First-principles data

interstitial H in amorphous In-Ga-Zn oxide (In:Ga:Zn = 5:1:3) (168-atom sample no. 5) was studied in HSE06 + transition-state theory with r²SCAN prefactors (remark: a learned potential made the glass; the activation energy is too high, to judge by measurements), where its defect diffusivity at 100 °C in charge state +1, as log10(D in cm²/s) equals -22.5, its defect diffusivity at 200 °C in charge state +1, as log10(D in cm²/s) equals -17.7, its defect diffusivity at 300 °C in charge state +1, as log10(D in cm²/s) equals -14.6 and its defect diffusivity at 400 °C in charge state +1, as log10(D in cm²/s) equals -12.4.
interstitial H in amorphous In-Ga-Zn-O with an In:Ga:Zn atomic ratio of 1:4:1 (174-atom sample no. 5) was studied in DD-PBE0 + transition-state theory with r²SCAN prefactors (remark: a learned potential made the glass; the activation energy is too high, to judge by measurements), where its defect diffusivity at 100 °C in charge state +1, as log10(D in cm²/s) equals -21.9, its defect diffusivity at 200 °C in charge state +1, as log10(D in cm²/s) equals -17.5, its defect diffusivity at 300 °C in charge state +1, as log10(D in cm²/s) equals -14.5 and its defect diffusivity at 400 °C in charge state +1, as log10(D in cm²/s) equals -12.5.
oxygen vacancy in amorphous In–Zn–O (In:Zn = 1:1) (162-atom sample no. 7) was studied in HISS + transition-state theory with r²SCAN prefactors (remark: a learned potential made the glass; not checked against measurements; corrected for the glass's own relaxation), where its defect diffusivity at 100 °C in charge state +2, as log10(D in cm²/s) equals -22.2, its defect diffusivity at 200 °C in charge state +2, as log10(D in cm²/s) equals -17.9, its defect diffusivity at 300 °C in charge state +2, as log10(D in cm²/s) equals -15.1 and its defect diffusivity at 400 °C in charge state +2, as log10(D in cm²/s) equals -13.1.
Within HSE06 (relaxed in HSE06) + transition-state theory with r²SCAN prefactors, interstitial H in amorphous In-Sn oxide (In:Sn = 9:1) (153-atom sample no. 5) (remark: a learned potential made the glass; the activation energy is too high, to judge by measurements) is found to have a defect diffusivity at 100 °C in charge state +1, as log10(D in cm²/s) of -16.6, a defect diffusivity at 200 °C in charge state +1, as log10(D in cm²/s) of -13.6, a defect diffusivity at 300 °C in charge state +1, as log10(D in cm²/s) of -11.7 and a defect diffusivity at 400 °C in charge state +1, as log10(D in cm²/s) of -10.4.